orthorhombic Sr₂BiGeS₅ (space group #36), (132) face, top layer GeS, then Bi and, on the other side, top layer SrBiS, then S | r2SCAN+rVV10 | mean surface excess energy per unit area 0.54 J/m2 | azimuthally averaged mean surface stress (tensile > 0) 0.4 N/m
cubic La₅Ru₃Al₂ (space group #199), dilute Si solute | DFT (r2SCAN) (remark: it replaces Al) | heat of solution ΔH_sol at the solubility limit 0.17 eV | solute-induced volume change -4.2 Å³ per solute atom